Computed values

Crystal; Space group; Method; Anharmonicity measure σ at room temperature from SCPH with an r2SCAN-corrected potential
BiSn4PTe4; R3m; self-consistent phonons (a learned potential corrected by r2SCAN, on DFT's structure as the potential relaxed it when warm); 0.38